Computed values

With DD-r²SCAN, we obtain for a copper substitutional on silicon (Cu_Si) in alpha-quartz SiO2 in P3_221 (M_tot = 4 μ_B at q = +1, M_tot = 3 μ_B at q = 0) (remark: the same atoms are lower as another defect) a (+1/0) thermodynamic transition level above the valence band edge of 2.73 eV and a (+1/0) thermodynamic transition level below the conduction band edge of 7.85 eV.
Calculations on Au substitutional at the S site of freestanding single-layer 1T-HfS2 with r²SCAN+rVV10 (remark: a shallow level, mostly set by the cell's size; depends on the cell's size; such values missed their lab check) yield a (+1/0) thermodynamic transition level above the valence band edge of 1.41 eV, a (+1/0) thermodynamic transition level below the conduction band edge of 0.21 eV and a vacuum-aligned ε(+1/0) of -5.30 eV.
With dielectric-dependent range-separated hybrid r²SCAN, we obtain for V_Se–F_Se vacancy–substitution complex, coplanar, in isolated monolayer 2H-WSe2 (remark: the same atoms are lower as another defect; such values missed their lab check) a (+1/0) thermodynamic transition level above the valence band edge of 1.04 eV, a (+1/0) thermodynamic transition level below the conduction band edge of 1.53 eV, a vacuum-aligned ε(+1/0) of -4.72 eV, a (0/−1) thermodynamic transition level above the valence band edge of 1.98 eV, a (0/−1) thermodynamic transition level below the conduction band edge of 0.60 eV and a vacuum-aligned ε(0/-1) of -3.79 eV.
Calculations on a lead substitutional on zinc (Pb_Zn) in rhombohedral ZnInGaO4 in R3m with r²SCAN with HSE06 band edges (remark: spin-orbit coupling matters here, and is left out; the host's gap may be too narrow) yield a (+2/+1) thermodynamic transition level above the valence band edge of 1.91 eV, a (+2/+1) thermodynamic transition level below the conduction band edge of 1.12 eV, a (+1/0) thermodynamic transition level above the valence band edge of 2.20 eV and a (+1/0) thermodynamic transition level below the conduction band edge of 0.83 eV.
Calculations on a platinum substitutional on silicon (Pt_Si) in sinoite (Si2ON2) with r²SCAN with HSE06 band edges (remark: spin-orbit coupling matters here, and is left out; less sure for a partly filled d or f shell; the host's gap may be too narrow) yield a (+1/0) thermodynamic transition level above the valence band edge of 1.41 eV, a (+1/0) thermodynamic transition level below the conduction band edge of 5.21 eV, a (0/−1) thermodynamic transition level above the valence band edge of 2.59 eV, a (0/−1) thermodynamic transition level below the conduction band edge of 4.03 eV, a (−1/−2) thermodynamic transition level above the valence band edge of 4.08 eV and a (−1/−2) thermodynamic transition level below the conduction band edge of 2.53 eV.
Calculations on a phosphorus substitutional on beryllium (P_Be) in alpha-BeO with HSE (remark: the host's gap may be too narrow) yield a (+3/+1) thermodynamic transition level above the valence band edge of 4.45 eV, a (+3/+1) thermodynamic transition level below the conduction band edge of 5.11 eV, a (−1/−2) thermodynamic transition level above the valence band edge of 6.78 eV, a (−1/−2) thermodynamic transition level below the conduction band edge of 2.79 eV, a (−2/−3) thermodynamic transition level above the valence band edge of 7.05 eV and a (−2/−3) thermodynamic transition level below the conduction band edge of 2.51 eV.
Measurements on Si (Fd-3m) find a defect level above the valence band of 0.26 eV (for Ti, double donor (+/++), tetrahedral interstitial Ti). With r²SCAN, we obtain for interstitial titanium (Ti_i) in diamond cubic Si in Fd-3m (ground-state structure at each charge state q) (remark: one charge would lose its carrier to a band) a (+2/+1) thermodynamic transition level above the valence band edge of -0.11 eV, a rate of change with pressure of ET − EV for the (+2/+1) level of -11 meV/GPa and a pressure coefficient of EC − ε(+2/+1) of -7 meV/GPa.
Calculations on B on Ge's site in alpha-quartz GeO2 in P3121 with HSE (remark: the carriers may be the host's own; a charge may not be stable; the host's gap may be too narrow; not checked against measurements) yield a (+1/0) thermodynamic transition level above the valence band edge of 0.80 eV and a (+1/0) thermodynamic transition level below the conduction band edge of 5.04 eV.
With r²SCAN, we obtain for a phosphorus substitutional on silicon neighboring a vacancy on the carbon sublattice (P_Si–V_C) in 4H-SiC (ground-state structure at each charge state q) (remark: its two charges lie on unlike sites or axes; not checked against measurements) a (+1/0) thermodynamic transition level above the valence band edge of 1.73 eV, a rate of change with pressure of ET − EV for the (+1/0) level of -2 meV/GPa and a pressure coefficient of EC − ε(+1/0) of 4 meV/GPa.
With dielectric-dependent range-separated hybrid r²SCAN, we obtain for N on S's site in free-standing monolayer PdS2 (pentagonal) (remark: such values missed their lab check) a (+1/0) thermodynamic transition level above the valence band edge of 0.46 eV, a (+1/0) thermodynamic transition level below the conduction band edge of 2.30 eV, a vacuum-aligned ε(+1/0) of -6.07 eV, a (0/−1) thermodynamic transition level above the valence band edge of 2.44 eV, a (0/−1) thermodynamic transition level below the conduction band edge of 0.32 eV and a vacuum-aligned ε(0/-1) of -4.09 eV.
Calculations on a platinum substitutional on silicon (Pt_Si) in beta-Si3N4 with HSE (remark: spin-orbit coupling matters here, and is left out; less sure for a partly filled d or f shell; the host's gap may be too narrow) yield a (+1/0) thermodynamic transition level above the valence band edge of 0.84 eV, a (+1/0) thermodynamic transition level below the conduction band edge of 4.92 eV, a (0/−1) thermodynamic transition level above the valence band edge of 2.06 eV, a (0/−1) thermodynamic transition level below the conduction band edge of 3.70 eV, a (−1/−2) thermodynamic transition level above the valence band edge of 3.22 eV and a (−1/−2) thermodynamic transition level below the conduction band edge of 2.55 eV.
With HSE, we obtain for Ge on Mg's site in MgO in Fm-3m (in its lowest form at each charge) (remark: not checked against measurements) a (+2/0) thermodynamic transition level above the valence band edge of 4.10 eV, a rate of change with pressure of ET − EV for the (+2/0) level of 26 meV/GPa and a pressure coefficient of EC − ε(+2/0) of 38 meV/GPa.
Calculations on an extra Ga atom in phosphosilicate glass with one P to eight Si (mean over the most stable site of each cell) with PBEsol on r²SCAN geometries (remark: not checked against measurements; the glass is a bond-switching model) yield a (+3/+1) thermodynamic transition level above the valence band edge of 0.43 eV and a (+1/0) thermodynamic transition level above the valence band edge of 4.31 eV.
Calculations on free-standing 2H-MoS2 monolayer with Ga at the Mo site with r²SCAN+rVV10+SOC (remark: such values missed their lab check) yield a (+1/0) thermodynamic transition level above the valence band edge of -0.09 eV, a (+1/0) thermodynamic transition level below the conduction band edge of 1.82 eV, a vacuum-aligned ε(+1/0) of -6.21 eV, a (0/−1) thermodynamic transition level above the valence band edge of 1.06 eV, a (0/−1) thermodynamic transition level below the conduction band edge of 0.67 eV and a vacuum-aligned ε(0/-1) of -5.06 eV.
With DD-RSH-CAM, we obtain for interstitial iron (Fe_i) in monoclinic HfO2 in P2_1/c (remark: a lower state may be missing; less sure for a partly filled d or f shell; this method missed its lab check) a (0/−2) thermodynamic transition level above the valence band edge of 6.30 eV and a (0/−2) thermodynamic transition level below the conduction band edge of 0.48 eV.
With r²SCAN, we obtain for the N dopant at the O site of amorphous In-Zn-O with cation ratio In:Zn = 5:1 (4-fold O site, pre-defect In–O distances 2.08/2.13/2.17/2.27 Å) (remark: a learned potential made the glass; not checked against measurements, and a related check on crystals missed; one site in one model) a (+1/−1) thermodynamic transition level above the valence band edge of 0.36 eV.
With r²SCAN, we obtain for an extra Cu atom in organosilicate glass (SiCOH) with one methyl group to each Si (mean over the most stable site of each cell) (remark: not checked against measurements; the glass is a bond-switching model) a (+1/−1) thermodynamic transition level above the valence band edge of 3.76 eV.
Calculations on a nitrogen substitutional on fluorine (N_F) in fluorite CaF2 with r²SCAN with HSE06 band edges (remark: an unsure finite-size correction; the carriers may be the host's own; a charge may not be stable; the host's gap may be too narrow) yield a (+3/+2) thermodynamic transition level above the valence band edge of 1.56 eV and a (+3/+2) thermodynamic transition level below the conduction band edge of 7.89 eV.
Calculations on CN_Te defect in free-standing single-layer 2H-MoTe2 with HSE (remark: the defect holds the carrier little better than the perfect sheet does; such values missed their lab check) yield a (−1/−2) thermodynamic transition level above the valence band edge of 1.76 eV, a (−1/−2) thermodynamic transition level below the conduction band edge of -0.19 eV and a vacuum-aligned ε(-1/-2) of -3.45 eV.
Calculations on W on Y's site in rhombohedral YOF in R-3m with DD-RSH-CAM (remark: spin-orbit coupling matters here, and is left out; less sure for a partly filled d or f shell; the host's gap may be too wide) yield a (−1/−2) thermodynamic transition level above the valence band edge of 6.64 eV and a (−1/−2) thermodynamic transition level below the conduction band edge of 1.89 eV.
With HISS, we obtain for a ruthenium substitutional on gallium (Ru_Ga) in α-GaN (M_tot = 1 μ_B at q = +2, M_tot = 0 μ_B at q = +1) (remark: this method missed its lab check) a (+2/+1) thermodynamic transition level above the valence band edge of 0.60 eV and a (+2/+1) thermodynamic transition level below the conduction band edge of 3.46 eV.
Calculations on an arsenic substitutional on oxygen (As_O) in α-Al2O3 in R-3c with HSE (remark: an unsure finite-size correction; the host's gap may be too narrow; not checked against measurements) yield a (+5/+3) thermodynamic transition level above the valence band edge of 2.62 eV and a (+5/+3) thermodynamic transition level below the conduction band edge of 5.49 eV.
Calculations on a phosphorus substitutional on silicon (P_Si) in tetragonal HfSiO4 in I4_1/amd (ground-state structure at each charge state q) with DD-r²SCAN (remark: not checked against measurements) yield a (+1/−1) thermodynamic transition level above the valence band edge of 6.69 eV, a rate of change with pressure of ET − EV for the (+1/-1) level of 20 meV/GPa and a pressure coefficient of EC − ε(+1/-1) of 4 meV/GPa.
With HSE, we obtain for interstitial iron (Fe_i) in zinc-blende BN (remark: a lower state may be missing; less sure for a partly filled d or f shell; the host's gap may be too narrow; this method missed its lab check) a (+2/+1) thermodynamic transition level above the valence band edge of 2.34 eV, a (+2/+1) thermodynamic transition level below the conduction band edge of 3.45 eV, a (+1/0) thermodynamic transition level above the valence band edge of 3.62 eV, a (+1/0) thermodynamic transition level below the conduction band edge of 2.17 eV, a (0/−1) thermodynamic transition level above the valence band edge of 4.73 eV and a (0/−1) thermodynamic transition level below the conduction band edge of 1.06 eV.
Calculations on a boron substitutional on nitrogen (B_N) in monoclinic InAl7N8 in Cm (atomically ordered alloy, substitution at the 2a Wyckoff site, 4 neighbouring Al atoms, average site–Al distance 1.94 Å) with HSE (remark: the host's gap may be too narrow) yield a (−1/−2) thermodynamic transition level above the valence band edge of 3.35 eV and a (−1/−2) thermodynamic transition level below the conduction band edge of 1.20 eV.
With r²SCAN, we obtain for the oxygen self-interstitial (O_i) in β-Ga2O3 (ground-state structure at each charge state q) (remark: not checked against measurements) a (+1/0) thermodynamic transition level above the valence band edge of 0.64 eV, a rate of change with pressure of ET − EV for the (+1/0) level of -1 meV/GPa and a pressure coefficient of EC − ε(+1/0) of 46 meV/GPa.
With DD-r²SCAN, we obtain for a tungsten substitutional on gallium (W_Ga) in zinc-blende GaP (ground-state structure at each charge state q) (remark: not checked against measurements) a (0/−1) thermodynamic transition level above the valence band edge of 1.54 eV, a rate of change with pressure of ET − EV for the (0/-1) level of -7 meV/GPa and a pressure coefficient of EC − ε(0/-1) of -11 meV/GPa.
With r²SCAN with HSE06 band edges, we obtain for Zn on Zr's site in ZrO2 in P42/nmc (remark: the host's gap may be too narrow; the carriers probably lie mostly on the host's atoms) a (+3/0) thermodynamic transition level above the valence band edge of 0.95 eV, a (+3/0) thermodynamic transition level below the conduction band edge of 4.76 eV, a (0/−2) thermodynamic transition level above the valence band edge of 1.50 eV and a (0/−2) thermodynamic transition level below the conduction band edge of 4.21 eV.
With HISS, we obtain for a zirconium substitutional on aluminum (Zr_Al) in w-AlN (M_tot = 0 μ_B at q = +1, M_tot = 1 μ_B at q = 0) (remark: this method missed its lab check) a (+1/0) thermodynamic transition level above the valence band edge of 5.06 eV and a (+1/0) thermodynamic transition level below the conduction band edge of 1.56 eV.
Calculations on interstitially incorporated Sr in amorphous SiO2 (mean over the most stable site of each cell) with r²SCAN+rVV10 on r²SCAN geometries (remark: not checked against measurements; a learned potential made the glass) yield a (+2/0) thermodynamic transition level above the valence band edge of 4.08 eV.
With r²SCAN+rVV10, we obtain for vacancy–substitutional complex V_S–Cr_W in a freestanding 2H-WS2 sheet (remark: such values missed their lab check) a (−1/−2) thermodynamic transition level above the valence band edge of 2.70 eV, a (−1/−2) thermodynamic transition level below the conduction band edge of -0.72 eV and a vacuum-aligned ε(-1/-2) of -3.26 eV.
With G0W0 from r²SCAN + r²SCAN+rVV10 relaxation energies, we obtain for interstitial Si in AlSb in F-43m (remark: a lower state may be missing; spin-orbit coupling matters here, and is left out; a charge may not be stable; not converged with the cell's size; not checked against measurements) a (0/−2) thermodynamic transition level above the valence band edge of 1.58 eV.